{"compound": "hexagonal SiP2O7 (silicon diphosphate)", "space_group": "P63/m", "system": "(0001)-plane biaxial strain: +2%, cell clamped out of plane", "method": "DFT-PBEsol", "strain energy per atom [meV atom⁻¹]": 3.599, "average in-plane stress (σxx + σyy)/2 (tensile > 0) [GPa]": 2.988}
{"compound": "rhombohedral Zr2WTi2C5", "space_group": "R3m", "system": "+2% uniaxial deformation along [0001], cell otherwise fixed", "method": "PET-OMat-S (machine-learned potential)", "strain energy per atom [meV atom⁻¹]": 6.203, "uniaxial stress (tension positive) [GPa]": 8.709}
{"compound": "monoclinic ZnWO4 (zinc tungsten oxide)", "space_group": "P2/c", "system": "+2% uniaxial deformation along [001], cell otherwise fixed", "method": "SevenNet-0 (machine-learned potential)", "strain energy per atom [meV atom⁻¹]": 3.477, "uniaxial stress (tension positive) [GPa]": 4.756}
{"compound": "tetragonal Ti5MoCo4", "space_group": "P4/mmm", "system": "+1.5% (001) biaxial strain", "method": "SevenNet-0 (machine-learned potential)", "strain energy per atom [meV atom⁻¹]": 2.399, "average in-plane stress (σxx + σyy)/2 (tensile > 0) [GPa]": 1.877}
{"compound": "triclinic C4H8N10O8", "space_group": "P-1", "system": "(010)-plane biaxial strain: +1.6%, cell clamped out of plane", "method": "r2SCAN+D3(BJ)", "strain energy per atom [meV atom⁻¹]": 0.697, "average in-plane stress (σxx + σyy)/2 (tensile > 0) [GPa]": 0.708}
{"compound": "tetragonal BeAg2SnSe4", "space_group": "I-42m", "system": "(001)-plane biaxial strain: +2%, cell clamped out of plane", "method": "PET-MAD-S 1.6 (machine-learned potential)", "strain energy per atom [meV atom⁻¹]": 6.453, "average in-plane stress (σxx + σyy)/2 (tensile > 0) [GPa]": 2.013}
{"compound": "monoclinic AlInB8P6Sb4", "space_group": "Pm", "system": "ε_[010] = -1%, uniaxial", "method": "DFT-r2SCAN", "strain energy per atom [meV atom⁻¹]": 1.128, "uniaxial stress (tension positive) [GPa]": -2.155}
{"compound": "rhombohedral Cd3Be2Se4Te", "space_group": "R3m", "system": "+3% uniaxial deformation along [0001], cell otherwise fixed", "method": "DFT-r2SCAN", "strain energy per atom [meV atom⁻¹]": 8.261, "uniaxial stress (tension positive) [GPa]": 3.423}
{"compound": "orthorhombic ZrCrSi4C6", "space_group": "Pmm2", "system": "ε_[001] = -2%, uniaxial", "method": "PET-OMat-S (machine-learned potential)", "strain energy per atom [meV atom⁻¹]": 3.054, "uniaxial stress (tension positive) [GPa]": -4.248}
{"compound": "In2B2PAs3", "space_group": "Cm", "system": "+1.5% biaxial strain in the (010) plane, other dimensions held", "method": "DFT-r2SCAN", "strain energy per atom [meV atom⁻¹]": 5.720, "average in-plane stress (σxx + σyy)/2 (tensile > 0) [GPa]": 3.095}
{"compound": "monoclinic Si5Ge3Sn2", "space_group": "Cm", "system": "ε_[001] = +0.75%, uniaxial", "method": "DFT-r2SCAN", "strain energy per atom [meV atom⁻¹]": 0.556, "uniaxial stress (tension positive) [GPa]": 1.117}
{"compound": "CoPt3", "space_group": "Pm-3m", "system": "+0.5% uniaxial strain along [001]", "method": "MEAM (force field)", "strain energy per atom [meV atom⁻¹]": 0.161, "uniaxial stress (tension positive) [GPa]": 0.726}